Calculated properties

| Formula | Space group | System | Method | Remark | Result | measured |
|---|---|---|---|---|---|---|
| A15 Ti3Au | - | Cu_Ti defect, sublattice concentration 1/24 | PBEsol | - | DOS within ~0.4 eV of E_F 1.069 states/eV per atom | - |
| TiNbAlN (11-20) surface | P-6m2 | d_slab = 6.0 Å | GAM | doubtful: it includes the strain energy of another functional's geometry | specific surface energy 2.6 J/m^2 | - |
| Al7P5As2 | R3m | Va_As⁰ defect (site 2 of 2), 56-atom supercell | AM05 | doubtful: the moment doesn't fit the electron count, so bands are partly filled on this k-mesh | net μ_spin per cell 0.778 Bohr magnetons; largest atomic spin magnetic moment 0.044 Bohr magnetons | - |
| rhombohedral barium bismuthate | - | - | HSE06 | - | calculated largest energy gap near the Fermi level 0.763 eV; calculated highest occupied to lowest unoccupied eigenvalue gap 0.763 eV | - |
| CaMg2Cu2 | - | (010)-oriented film, ~9 Å thick, indexed on the ordered crystal's axes | r2SCAN | - | calculated energy band gap 0.0 eV | - |
| Nb2Mo3Si10 | Fmmm | (010) surface, 8.0 Å film | TM | - | WF 4.4 eV | - |
| Rh4ZnGe2 | P4/mmm | Va_Zn⁰ defect, 28-atom cell, chemical potentials of the pure elements | PET-OMat-S (machine-learned potential) | - | formation energy E_f 1.1 eV | - |
| cubic germanium telluride | Fm-3m | - | vdW-DF3-opt2 | - | calculated energy band gap 0.3 eV | GeTe (amorphous): optical gap 0.7 eV (298 K, Tauc extrapolation, optical absorption) |